Computed values

Within PBEsol, monoclinic In<sub>2</sub>GaAs<sub>2</sub>Sc<sub>3</sub>N<sub>8</sub> (space group Pm) (remark: doubtful: the cell and its end members may not have kept one structure) is found to have a mixing energy relative to In<sub>2</sub>Ga<sub>3</sub>Sc<sub>3</sub>N<sub>8</sub> and In<sub>2</sub>As<sub>3</sub>Sc<sub>3</sub>N<sub>8</sub> in the Pm structure of 54.79 meV/atom.